Simulation summary

rev-vdW-DF2 gives HfTa2Te6 (C2/m) (under 1 GPa pressure) a N(E) within ~0.2 eV of E_F of 0.562 states/eV per atom.
DFT (PBEsol) predicts that HfTaMo2Ge2 (P4mm) has a N(E) within ~0.2 eV of E_F of 0.699 states/eV per atom.
r2SCAN+SOC gives BaIrO2 (Cmcm) (+2% biaxial strain parallel to (010)) a N(E) within ~0.2 eV of E_F of 0.421 states/eV per atom, a strain energy of 7.041 meV/atom and an average in-plane stress (tensile positive) of 3.058 GPa.
r2SCAN meta-GGA gives AlCu5 (P2/m) a N(E) within ~0.2 eV of E_F of 0.264 states/eV per atom.
DFT (PBEsol) predicts that TiAu4 (I4/m) (-1% biaxial strain parallel to (001)) (remark: doubtful: the average over energy may be far from the value at the Fermi level itself, and can even change the other way) has a N(E) within ~0.2 eV of E_F of 0.700 states/eV per atom.
rSCAN gives Nb2Co (P-3m1) (keeping the Nb2Ru lattice) a N(E) within ~0.2 eV of E_F of 0.780 states/eV per atom, an electron spin polarization in an energy window around E_F of 23.14 % and a largest atomic spin magnetic moment of 1.649 μB.
DFT (PBEsol) predicts that Hf2Mn3Ir (R-3m) (spins 120° order) has a N(E) within ~0.2 eV of E_F of 1.172 states/eV per atom, a largest atomic spin magnetic moment of 1.263 μB and a relative total energy (ferromagnetic start = 0) of -17.59 meV per Mn atom.
SOGGA predicts that Cu2Au2In3Sn (Pmm2) has a N(E) within ~0.2 eV of E_F of 0.294 states/eV per atom.